At the r²SCAN+rVV10 level, Fm-3m Au(100) on top of Immm K2PtS2(011), coincidence cell 2 shows a closest atomic contact across the interface of 2.61 angstrom and an interface dipole of 2.68 eV.
At the r²SCAN+rVV10 level, Im-3m Nb(100) on top of P-1 HfZrO4(001) [baddeleyite (001)] (remark: this method failed a lab check: work of separation) shows a work of interfacial separation of 2.24 J/m².
At the r²SCAN+rVV10 level, Fm-3m Pd(111) on top of P4_2/mnm MgSb2O6(100), coincidence cell 2 (remark: this method failed a lab check: work of separation) shows a work of interfacial separation of 1.38 J/m².
At the r²SCAN+rVV10 with HSE06 band edges level, the F-43m SiGe(110)/I-42m Zr3GeO8(101) interface shows a valence band step from the substrate to the film of 3.79 eV and a conduction band step from the substrate to the film of -0.915 eV.
According to r²SCAN+rVV10 with HSE06 band edges, Fm-3m BaO(100) on Fd-3m Si(100) has a valence band step from the substrate to the film of -2.38 eV and a conduction band step from the substrate to the film of -0.273 eV.
According to r²SCAN+rVV10, Fm-3m CrN(100) on top of I4/mmm Ba3In2O6(001) has a work of interfacial separation of 1.28 J/m², a closest atomic contact across the interface of 2.01 angstrom and an interface dipole of 1.17 eV.
According to r2SCAN, YMgSn2 in I-42m has a bulk modulus B_0 of 63 GPa.
According to r²SCAN+rVV10, R-3m Ba3As2O8(0001) on top of Cm AlGa3N4(010) [wurtzite (11-20)] has a work of interfacial separation of 0.708 J/m², a closest atomic contact across the interface of 1.88 angstrom and an interface dipole of -2.87 eV.
According to r2SCAN, Ba/BAs(110) has a γ_int of -1.11 J/m².
At the HSE06+SOC level, the interface of GaAs with AlAs, (001) orientation, at the in-plane lattice constant of In0.4375Ga0.5625As shows a conduction band step from the first layer to the second layer of 0.312 eV, a valence band step from the second layer to the first layer of 0.590 eV, a calculated energy gap of the first layer of 0.806 eV and a calculated energy gap of the second layer of 1.71 eV. Experiment gives the interface of GaAs with AlAs a conduction band offset of 0.29 eV (AlAs's edge is the higher, 300 K) and a valence band offset of 0.44 eV (GaAs's edge is the higher, 300 K).
At the r²SCAN+rVV10 level, the (001) facet of RaGeS3 in P2_1/c (remark: perhaps lowered by a distortion) shows an E_surf of 0.5 J/m².
According to r²SCAN+rVV10, F-43m InP(110) on Fm-3m K2Te(110) has a work of interfacial separation of 0.575 J/m², a closest atomic contact across the interface of 2.96 angstrom and an interface dipole of 1.81 eV.
According to r²SCAN with HSE06 band edges, AuAl2/InGaP2(001) (remark: this method failed a lab check: a barrier's change between two contacts on one III–V crystal; this method failed a lab check: a barrier's change between two nitrides or other such compounds on Si or Ge) has a barrier height Φ_Bn of 0.787 eV and a barrier height Φ_Bp of 0.946 eV.
At the r²SCAN+rVV10 with HSE06 band edges level, Im-3m Ta(110) on Pnma SrGd2O4(100), coincidence cell 2 (remark: this method failed a lab check: a barrier's change between two metals on one substrate; 4f levels left out) shows a barrier height Φ_Bn of 2.32 eV and a barrier height Φ_Bp of 2.76 eV.
According to r²SCAN+rVV10, P6_3mc InN(10-10) on top of Pnma TaVO5(100) has a work of interfacial separation of 0.468 J/m², a closest atomic contact across the interface of 2.17 angstrom and an interface dipole of -0.737 eV.
At the r²SCAN+rVV10 with HSE06 band edges level, the Fm-3m MgS(100)/Pnma YScO3(100) interface shows a valence band step from the substrate to the film of 1.64 eV and a conduction band step from the substrate to the film of -0.825 eV.